First-principles data

[RPBE//r2SCAN+rVV10] clean (0001) facet of Ru, reaction AcOH → OAc* + H* (by O-H scission; AcOH = acetic acid), supercell area of 1.01 nm² (remark: not checked against measurements): ΔE, separated reactants → adsorbed products, annealed surface = -0.97 eV